Calculated properties

| crystal | space group | system | functional | remark | result |
|---|---|---|---|---|---|
| Y4PtAl3 | Pmm2 | - | optB88-vdW | - | density of states within about 0.4 eV of the Fermi energy 0.872 states/eV per atom |
| Zr2PdNiCu2In2 | P-4m2 | - | PBEsol | - | density of states within about 0.4 eV of the Fermi energy 0.439 states/eV per atom |
| CaMgSn | Pnma | point defect Cd_Mg, Cd doping level: 25% | HSE06 | - | density of states within about 0.4 eV of the Fermi energy 0.109 states/eV per atom |
| TiTa2VSi8 | C2 | point defect v_Si^0 (next to 2 Si, 4 Ta and 2 Ti), 36-atom supercell | rev-vdW-DF2 | - | density of states within about 0.4 eV of the Fermi energy 0.417 states/eV per atom |
| Nb3V8Al | P3m1 | point defect W_V (site 2 of 4), 1 out of 24 | r2SCAN+SOC | - | density of states within about 0.4 eV of the Fermi energy 1.066 states/eV per atom |
| ZnGa3Al12 | P4/mmm | - | SOGGA | doubtful | density of states within about 0.4 eV of the Fermi energy 0.422 states/eV per atom |
| AuCu2InSn4 | P-3m1 | point defect Pt_Cu, 1 out of 8 | HSE06 | - | density of states within about 0.4 eV of the Fermi energy 0.370 states/eV per atom |
| ScMnAsO | P4/nmm | - | AM05 | - | density of states within about 0.4 eV of the Fermi energy 0.382 states/eV per atom; near-EF spin polarization -23.08 %; maximum local spin moment 1.653 μB |
| Co2GaGe2 | P-3m1 | point defect Ga_i^0, 30-atom supercell | LDA | - | density of states within about 0.4 eV of the Fermi energy 0.387 states/eV per atom |
| Zr3Nb2Ge3 | P63/mcm | neutral Zr-on-Nb antisite, 32-atom cell | optB88-vdW | - | density of states within about 0.4 eV of the Fermi energy 0.594 states/eV per atom |
| NbGeTe4 | - | free-standing 2D crystal | HISS | - | density of states within about 0.4 eV of the Fermi energy 0.303 states/eV per atom |
| GeSi3C3Sn | P3m1 | neutral H interstitial, 48-atom cell | BLYP | doubtful: the cells may differ in a second way, such as a distortion that only some of them made, so their differences needn't come from the stated change | density of states within about 0.4 eV of the Fermi energy 0.114 states/eV per atom |